First-principles data

Crystal, Space group, System, Functional, Volume [Å^3/atom]
rhombohedral Ge3C, No. 160, -0.75% uniaxial deformation along [11-20], PET-OMat-S (machine-learned potential), 17.6
orthorhombic Pd2Co5NiGe4, No. 42, -, DFT (PBEsol), 12.6
tetragonal KAg2SbSe4, No. 121, -1% (100) biaxial strain, HISS, 29.1
trigonal FrRbAg2Te2, No. 164, at p = 3 GPa, r2SCAN meta-GGA, 33.2